Simulation summary

We ran r2SCAN on a neutral Zn vacancy defect (Vac_Zn) in BaZn₃(BO₃)₂F₂ (P-3) (Wyckoff position 2d (1/3, 2/3, 0.29), Zn-rich conditions) and found that its E_f (unrelaxed) is 6.75 eV and its ΔM_tot is 2 μB.
We ran r2SCAN+rVV10 on a neutral O vacancy defect (Vac_O) in C₈H₁₂O₄ (P-1) (under O-rich conditions, 2i site with fractional coordinates 0.49, 0.78, 0.25) and found that its E_f (unrelaxed) is 5.55 eV and its ΔM_tot is 0.0 μB.
We ran r2SCAN on a neutral B vacancy defect (Vac_B) in Ca₂Rh₅B₄ (Fmmm) (boron-rich environment) and found that its E_f (unrelaxed) is 1.87 eV and its ΔM_tot is 0.0 μB.
We ran r2SCAN on a neutral Sb vacancy defect (Vac_Sb) in SrAg₄Sb₂ (R-3m) (antimony-rich environment) (remark: ends as Ag on Sb's site beside a vacancy of Ag) and found that its E_f (unrelaxed) is 2.07 eV and its ΔM_tot is 0.0 μB.
When a neutral B vacancy defect (Vac_B) in Co₅B₂P (I4/mcm) (boron-rich environment) is calculated with r2SCAN, the E_f (unrelaxed) is 0.94 eV and the ΔM_tot is -0.8 μB.
We ran r2SCAN+rVV10 on a neutral monovacancy (Vac_As) in gray As (R-3m) (arsenic-rich environment) and found that its E_f (unrelaxed) is 1.58 eV.
When a neutral Zr vacancy defect (Vac_Zr) in Zr₅C₄ (R-3m) (Wyckoff position 6c at (0, 0, 0.2), Zr-rich limit) is calculated with r2SCAN, the E_f (unrelaxed) is 4.36 eV and the ΔM_tot is -1.6 μB.
We ran r2SCAN on a neutral Cu vacancy defect (Vac_Cu) in YCuIn (P-62m) (under Cu-rich growth conditions, 1a site at x = 0, y = 0, z = 0) and found that its E_f (unrelaxed) is 0.77 eV and its ΔM_tot is 0.0 μB.
We ran r2SCAN on a neutral O vacancy defect (Vac_O) in double perovskite Sr₂YRuO₆ (lattice site 4e, (x, y, z) = (0.34, 0.23, 0.04), at the O-rich chemical potential) and found that its E_f (unrelaxed) is 4.91 eV.
We ran r2SCAN on a neutral Li vacancy defect (Vac_Li) in LiBC₄N₄ (P-43m) (lithium-rich environment) and found that its E_f (unrelaxed) is 8.15 eV and its ΔM_tot is 1 μB.
We ran r2SCAN on a neutral Sn vacancy in Nb2SnC MAX phase (P63/mmc) (Sn-rich) and found that its E_f (unrelaxed) is 1.57 eV and its ΔM_tot is 0.0 μB.
When a neutral Cu vacancy defect (Vac_Cu) in CuMg₂InS₄ (I-42m) (copper-rich environment) is calculated with r2SCAN, the E_f (unrelaxed) is 1.27 eV and the ΔM_tot is 1 μB.
When a neutral In vacancy defect (Vac_In) in ScInO₃ (R-3) (indium-rich environment) is calculated with r2SCAN, the E_f (unrelaxed) is 10.53 eV and the ΔM_tot is 1 μB.
We ran r2SCAN on a neutral Ca vacancy defect (Vac_Ca) in distorted perovskite CaHfS₃ (calcium-rich environment) and found that its E_f (unrelaxed) is 7.76 eV and its ΔM_tot is 0.0 μB.
We ran r2SCAN on a neutral O vacancy defect (Vac_O) in Rb₆Si₁₀O₂₃ (Amm2) (Wyckoff position 4c at (0.25, 0, 0.52), O-rich limit) and found that its E_f (unrelaxed) is 5.58 eV and its ΔM_tot is 0.0 μB.
We ran r2SCAN on a neutral Ga vacancy in CuAu-ordered InGaP2 (P-4m2) (Ga-rich) and found that its E_f (unrelaxed) is 4.95 eV.
We ran r2SCAN on a neutral Ag vacancy defect (Vac_Ag) in Y₃Ag₂Al₇ (R-3m) (silver-rich environment) and found that its E_f (unrelaxed) is 1.11 eV and its ΔM_tot is 0.0 μB.
We ran r2SCAN on a neutral P vacancy defect (Vac_P) in chalcopyrite CdSiP₂ (phosphorus-rich environment) and found that its E_f (unrelaxed) is 3.35 eV and its ΔM_tot is 1 μB.
When a neutral Nb vacancy in Sr2Nb2O7 (Cmc21) (site 4a at 0 0.34 0.47, Nb-rich) is calculated with r2SCAN, the E_f (unrelaxed) is 19.20 eV and the ΔM_tot is 1 μB.
When a neutral Cr vacancy defect (Vac_Cr) in HfCrP (Pnma) (chromium-rich environment) is calculated with r2SCAN, the E_f (unrelaxed) is 1.11 eV and the ΔM_tot is 3.9 μB.
We ran r2SCAN on a neutral O vacancy defect (Vac_O) in Sr₂ZnGe₂OS₆ (P-42₁m) (oxygen-rich environment) and found that its E_f (unrelaxed) is 4.36 eV and its ΔM_tot is 0.0 μB.
We ran r2SCAN on a neutral Ga vacancy in Fe2VGa (Fm-3m) (Ga-rich) (remark: ends as Fe on Ga's site beside a vacancy of Fe) and found that its E_f (unrelaxed) is 4.06 eV and its ΔM_tot is 1.8 μB.
When a neutral O vacancy in TiSnO4 (Cmmm) (site 4g at 0.3 0 0, O-rich) is calculated with r2SCAN, the E_f (unrelaxed) is 4.88 eV and the ΔM_tot is 0.0 μB.
When a neutral Re vacancy defect (Vac_Re) in Cs₃Re₃S₄I₄ (Fm-3m) (rhenium-rich environment) is calculated with r2SCAN+rVV10, the E_f (unrelaxed) is 4.77 eV and the ΔM_tot is 1 μB.